DFT results

monoclinic HfO$_2$ in No. 14, (F$_{\mathrm{O}}$ + F$_{\mathrm{i}}$) complex, charge -1, spin 1/2, on the O site with 3 Hf at a mean 2.08 Å, about C1 symmetry, nucleus: F with 3 Hf at 2.18 to 2.30 Å, 1 F at 2.23 Å and 1 O at 2.39 Å, part of the defect, 2.3 Å from the atom with the most spin / r²SCAN on HSE06 geometries (remark: in a test radical the isotropic part was over 25% off the all-electron value) / isotropic part of the fluorine-19 hyperfine coupling 8.82 MHz / axial component b of the fluorine-19 hyperfine interaction (A∥ = a$_{iso}$ + 2b) 5.29 MHz
quartz (SiO$_2$) in No. 154, (As$_{\mathrm{Si}}$ + F$_{\mathrm{O}}$) complex, charge -1, spin 1/2, about C1 symmetry, nucleus: F with 1 Si at 1.58 Å, part of the defect, 2.83 Å from the atom with the most spin / PBEsol on HSE06 geometries (remark: this charge is never the stable one; in a test radical the isotropic part was over 25% off the all-electron value) / isotropic part of the fluorine-19 hyperfine coupling 164 MHz / axial component b of the fluorine-19 hyperfine interaction (A∥ = a$_{iso}$ + 2b) 12.7 MHz